| Crystal | Functional | Remark | Result |
|---|---|---|---|
| Σ31 (651)[-111] symmetric tilt grain boundary in bcc Fe | DFT (r2SCAN) | this method missed its lab check; r2SCAN probably overstates its magnetism; may depend on the cell's size | grain boundary energy per unit area 1.105 J m⁻²; ΔV/A 0.14 Å |
| Σ3 (44$\bar{5}$)/($\bar{2}$$\bar{2}$7)[1$\bar{1}$0] ATGB in fcc Cu | DFT-PBEsol | the same calculation in r2SCAN missed its lab check | grain boundary energy per unit area 0.704 J m⁻² |
| asymmetric 21.8° grain boundary (1 -5 3)/(1 -17 5) (Σ21) in bcc Mo | RPBE | not checked against measurements | grain boundary energy per unit area 1.91 J m⁻² |
| Σ37 (610)[001] symmetric tilt grain boundary in CsCl-type RuAl | DFT (r2SCAN) | not checked against measurements | grain boundary energy per unit area 1.422 J m⁻²; ΔV/A 0.18 Å |